Compound	Space group	System	Functional	Remark	Result
diamond-cubic Ge	Fd-3m	Zn_i center, net spin 1 μB at charge +1 and 0 μB at charge 0	HISS	-	mass-weighted displacement ΔQ between the charge states (+1/0) 0.48 amu^½ Å; largest displacement of an atom between the charge states (+1/0) 0.01 Å
the reaction CHCCHCHC* → CCHCHC* + CH* on Al-terminated θ-CuAl2(001)	-	-	rev-vdW-DF2	the surface itself rearranges	C-C distance in the transition state (breaking bond) 2.10 Å; magnitude of the transition state's imaginary frequency (rigid slab) 338 cm-1; net Bader charge on the adsorbate in the transition state -4.76 e; zero-point correction to the forward barrier -0.09 eV
Mg in place of Zn paired with Mg in place of Zn at the 180° domain wall on (21-30) in wurtzite ZnO	-	an IDB* with a kink every 2½ cells, whose step moves those kinks, charge 0, defect at (0.333, 0.667, 0) and (-0.333, 0.333, -0.5) of the non-polar parent's cell, one defect per 89 Å² of wall	r2SCAN+rVV10	not checked against measurements	binding energy to the wall (positive if they attract) 0.027 eV; size of its energy difference between the two domains 0.000 eV
amorphous SiO2 with an amorphous ZrO2 overlayer	-	Zr atom (bonded to 8 O at 2.04 to 2.53 Å; 2.1 Å into the amorphous ZrO2 from the interface) in a stack	HSE	one small model of the interface	intrinsic-atomic-orbital (IAO) charge of Zr (ground state) 1.62 e
wurtzite Ga0.75Sc0.25N with 4.17% B on the cation sublattice	-	stress-free, one quasi-random Ga34Sc12B2N48 cell, uniform polarization reversal through the layered hexagonal structure	r2SCAN+rVV10	-	spontaneous polarization (half the charge switched along c) 122.0 μC/cm²; mean travel of the anions relative to the cations 1.187 Å; effective charge of an anion over its travel -3.01 e
amorphous Ga-Zn-O with Ga:Zn = 2:1	-	O atom (bonded to 2 Ga and 1 Zn at 1.82 to 1.95 Å), defect-free, quenched sample 1	r²SCAN	such values missed their lab check; a learned potential made the glass	quadrupole coupling C_Q of ¹⁷O 4.26 MHz; field-gradient asymmetry η 0.79
hydroxylated α-cristobalite SiO2(101) (single silanols, 4.9 OH/nm²)	-	Al atom (in C3H7AlO; bonded to O, and to 2 O of the surface) of the adsorbed product of the step O-AlMe(OiPr)* + H → O-Al(OiPr)* + CH4 (earlier: AlMe2(OiPr) monomer binds at O-H and loses Me as CH4), coverage 0.61 per nm²	HSE06 ΔSCF on r2SCAN+rVV10 geometries	not checked against measurements; the product may have lower forms	core-level Al 2p3/2 binding-energy shift (relative to Al bonded to O and 2 C in gaseous AlMe2(OiPr)) 0.60 eV
SiHF3 adsorbate on a Ni/Si-terminated NiSi(010) slab (bulk axes b < a < c)	-	-	RPBE//rev-vdW-DF2	the same calculation in rev-vdW-DF2 missed its lab check; some starts fell apart, so it may be short-lived	adsorption energy (negative if bound) 0.18 eV; formation energy (against HF(g), SiH4(g) and H2(g)) -3.34 eV
reaction W((CH3)3CN)2(N(CH3)2)2* + O* → W(CH3C(CH2)(CH3)N)((CH3)3CN)(N(CH3)2)2* + OH* on W(110)	-	-	harmonic transition-state theory on optB88-vdW//rev-vdW-DF2	the same calculation in rev-vdW-DF2 missed its lab check on barriers	log10 of the forward rate constant in s⁻¹ (200 °C, per site at unit coverages) -2.9; log10 of the forward rate constant in s⁻¹ (300 °C, per site at unit coverages) -0.2; log10 of the forward rate constant in s⁻¹ (400 °C, per site at unit coverages) 1.7; log10 of the backward rate constant in s⁻¹ (300 °C, per site at unit coverages) 5.9
amorphous mixed oxide of indium, gallium and zinc in the atomic proportions 3:1:2	-	O atom (neighbours Zn at 1.95 Å (which has 3 O), In at 2.17 Å (6 O), In at 2.20 Å (6 O), In at 2.23 Å (6 O); 2.58 Å from the defect) at interstitial H (charge 0; as H on metal; nearest metals Zn at 1.7 Å, Zn at 1.8 Å, Zn at 3.0 Å, In at 3.6 Å and In at 3.7 Å)	LAK on r2SCAN geometries	a learned potential made the glass; the structure isn't a minimum in HSE06; this form is never the stable one in HSE06	isotropic ¹⁷O hyperfine coupling -22.9 MHz; principal ¹⁷O hyperfine value (smallest in size) -5.0 MHz; principal ¹⁷O hyperfine value (middle in size) -5.3 MHz; principal ¹⁷O hyperfine value (largest in size) -58.4 MHz
SiO2 on Si3N4	-	N atom (bonded to 2 Si at 1.62 to 1.65 Å with an angle of 140°; 3.2 Å from the defect's centre; 2.5 Å into the amorphous Si3N4 from the interface) at a Si dangling bond (backed by two N and one O) (charge -1; 0.2 Å into the amorphous Si3N4 from the interface) in a stack	HSE06 ΔSCF	atoms' shifts narrowly missed their lab check; one small model of the interface	core-level N 1s binding-energy shift (relative to the mean line inside the amorphous Si3N4 without the defect) -2.38 eV
amorphous mixed oxide of indium, gallium and zinc in the atomic proportions 5:1:3	-	O atom (of a hydroxyl; neighbours Zn at 1.96 Å (which has 4 O), In at 2.20 Å (6 O), In at 2.63 Å (6 O); H at 0.997 Å; 1.0 Å from the defect) at interstitial H (charge +1; as a hydroxyl; nearest metals Zn at 2.4 Å, In at 2.5 Å, In at 2.8 Å, In at 3.0 Å and In at 3.1 Å), 1 eV broadening, energy scale calibrated to ZnO's measured peak	r2SCAN with a full core hole	such values missed their lab check; a learned potential made the glass	onset of the O K-edge absorption (where the cross-section reaches 0.25 Mb) 533.24 eV; centroid of the O K-edge absorption (over 528 to 548 eV) 539.33 eV; peak energy of the O K-edge absorption (the only peak) 538.7 eV
one Ne atom on free-standing graphene with a divacancy whose 4 rim atoms are replaced by O	-	-	RPBE-D3(0) on r2SCAN+rVV10 geometries	r2SCAN+rVV10 missed its lab check on the few such cases measured; partly strain, at r2SCAN+rVV10's lattice constant	energy relative to the free gas (at the transition state for passing through) 2.92 eV; barrier to pass through the sheet from its physisorption well 2.96 eV
non-crystalline In2O3	-	O atom (bonded to 4 In; to 3 In without the defect; 2.86 Å from the defect) at interstitial H (charge -1; as H on metal; nearest metals In at 1.9 Å, In at 2.0 Å, In at 2.8 Å, In at 2.8 Å and In at 3.3 Å)	LAK on r2SCAN geometries	such values missed their lab check; a learned potential made the glass; usually not the lowest form at this charge	quadrupole coupling C_Q of ¹⁷O -3.53 MHz
Br/Si(001)-(2×1), Br-covered everywhere but the reaction site	-	reaction SiH4(g) → SiH3* + H* (dissociative adsorption) at the two atoms of one dimer (bare Si and bare Si), 2.36 nm² cell	HSE06-D3(BJ)//r2SCAN+rVV10 with a ωB97M-V cluster correction	not checked against measurements	adsorption energy before reaction (negative if bound) -0.64 eV; reaction energy (from the separated reactants to the product) -2.42 eV
gas-phase dissociation AlMe(SMe)⁺ → AlMe⁺ + SMe	-	-	ωB97M-V//ωB97X-D3(BJ)	not checked against measurements	dissociation energy at 0 K 3.55 eV
gas-phase reaction Zr(OiPr)4 + HF → ZrF(OiPr)3 + iPrOH	-	-	ωB97M(2)//PBE0-D3(BJ)	not checked against measurements	reaction enthalpy at 298 K -44.8 kJ/mol
gas-phase ion-pair formation e⁻ + SnMe3(OMe) → SnMe3⁺ + OCH3⁻ + e⁻	-	-	r2SCAN-D4//ωB97X-D3(BJ)	not checked against measurements	thermochemical threshold energy at 0 K 8.27 eV
OsAl	Pm-3m	r2SCAN structure	PBEsol + Boltzmann transport with a constant mean free path	the same calculation in r2SCAN missed its lab check	ordinary weak-field Hall coefficient at 295 K (negative if electron-like) 1.30 ×10⁻¹⁰ m³/C
H⁺ fragment ion production via e⁻ + CF3CHFCHF2 → CHF2CFCF3 + H⁺ + 2e⁻ in the gas phase	-	parent molecule: 1,1,1,2,3,3-hexafluoropropane	ωB97M-V//ωB97X-D3(BJ)	-	thermochemical threshold energy at 0 K 17.74 eV
hydrogen interstitial close to the amorphous HfO2/amorphous In3GaZn2O8 interface	-	6.2 Å into the amorphous HfO2 from interface 2, bonded to 1 O at charge +1, bonded to 3 Hf at charge -1	HSE	one site in one model; the H stays a proton, with its electrons on the stack's own atoms; a charge may be bound only by the small cell	net spin moment (charge state 0) 1 μB; length of the H atom's shortest bond, to O (charge state 0) 1.045 Å; intrinsic atomic orbital (IAO) charge of the H atom (charge state 0) 0.22 e; largest Hirshfeld spin of one atom, on Hf (charge state 0) 0.24 μB
breakdown of RuCl2(CO)2* into RuCl2(CO)* and CO* on an Ru(0001) surface carrying a preadsorbed I layer of 4.9 atoms per nm²	-	1.02 nm² cell	RPBE//rev-vdW-DF2	the barrier may be too low, as DFT didn't follow the whole path; it binds differently on the clean surface	energy of the transition state less that on the clean surface, both relative to the gas 2.84 eV
solid Mo(C6H9N2O)2O2 (C6H9N2O has SMILES CC(C)([O-])n1cccn1)	-	molecular crystal, space group Cc, 2 formula units per primitive cell	r2SCAN-D4//rev-vdW-DF2	the same calculation in rev-vdW-DF2 missed its lab check on differences between like compounds	static sublimation energy (no vibrations) 147.6 kJ/mol; sublimation enthalpy at 298 K (estimated as the static energy minus 2RT) 142.7 kJ/mol; D4 dispersion part of the static sublimation energy 71.3 kJ/mol
nitrogen substituting for oxygen in amorphous indium gallium zinc oxide (In:Ga:Zn = 2:2:1)	-	at an O site originally bonded to Ga at 1.86 Å, In at 2.09 Å, In at 2.23 Å, Fermi level at the conduction band minimum, against ½N2 and ½O2	DD-PBE0	a learned potential made the glass; not checked against measurements, and a related check on crystals missed; a single hole may be bound too weakly; one site in one model	formation energy (charge 0) 4.49 eV
YNiGe	Pnma	r2SCAN structure, axes b < a < c	LAK	-	product ρλ of resistivity and mean free path (constant mean free path, along a) 19.8 ×10⁻¹⁶ Ω m²; product ρλ of resistivity and mean free path (constant mean free path, along b) 11.0 ×10⁻¹⁶ Ω m²; product ρλ of resistivity and mean free path (constant mean free path, along c) 22.4 ×10⁻¹⁶ Ω m²; product ρλ of resistivity and mean free path (constant mean free path, from the conductivity's mean over directions) 16.1 ×10⁻¹⁶ Ω m²
gas-phase reaction AlCl2(OiPr) → AlCl2(OH) + propene	-	-	r2SCAN-D4//PBE0-D3(BJ)	not checked against measurements	reaction enthalpy at 298 K 62.4 kJ/mol
Sr and Ge co-doped wurtzite GaN (25% and 25% of cation sites, respectively)	-	stress-free, one quasi-random Ga24Sr12Ge12N48 cell	r²SCAN	not checked against measurements	lattice constant a 3.397 Å; lattice constant c 5.367 Å
tetragonal P42/nmc ZrO2 with Mg substituting 3.12% of the cation sites and charge-compensating vacancies on 1.56% of the O sites	-	clamped to the polar phase's (001) plane at 0% biaxial strain, in its own lowest orientation, one quasi-random Zr31MgO63 cell	r2SCAN+rVV10	not checked against measurements	mean optical permittivity 5.00
anatase-type TiO2 with a clean exposed (101) plane	-	ordered monolayer of the carboxylic acid C13H10O2 (R-COOH → RCOO* + H*, R = biphenyl-4-yl, H* on a surface anion), 2.58 molecules per nm², 1 per cell	r2SCAN+rVV10 on rev-vdW-DF2 geometries	not checked against measurements	reaction energy per molecule (from the uncoated surface and the gas, negative if favourable) -2.03 eV
MeCp adsorbed on Al/Sc-terminated Al3Sc(111)	-	-	rev-vdW-DF2	this method missed its lab check	formation energy (against CH4(g) and H2(g)) 4.85 eV
O vacancy in an W(110)–a-HfO2–W(110) sandwich containing 6.2 surplus O atoms per nm²	-	1.5 Å from the electrode's outer plane at interface 1, at a site bonded to 1 Hf + 2 W, 8.8×10¹³ per cm²	r²SCAN	one site in one model	number of Bader electrons that the electrode gains from the defect 0.96; shortest distance across the vacancy, W-W 2.76 Å
monoclinic HfO2	P21/c	interstitial Rh, net spin 1 μB at charge 0 and 0 μB at charge -1	r²SCAN	one charge is never the lowest (negative U); one vibration describes it poorly; the host also self-traps holes; such values missed their lab check	emission width at 0 K (hole capture at charge -1) 0.38 eV